r²SCAN+rVV10 predicts that polar orthorhombic (Pca2_1) HfO<sub>2</sub>, Ca on 3.12% of cation sites, compensating O vacancies on 1.56% of O sites, uncompensated O vacancies on 1.56% of O sites (stress-free boundary conditions, one quasirandom Hf<sub>31</sub>CaO<sub>62</sub> simulation cell, whole-cell polarization switching that swaps polar and spacer layers) has a saddle-point volume per cation site of 33.18 Å³ and a calculated band-gap energy (at the transition state) of 1.84 eV.
r²SCAN+rVV10 predicts that B1-phase Al<sub>0.75</sub>Sc<sub>0.25</sub>N with La occupying 4.17% of cation sites (zero stress, one Al<sub>34</sub>Sc<sub>12</sub>La<sub>2</sub>N<sub>48</sub> special quasirandom structure (SQS)) has an average volume per cation of 19.17 Å³.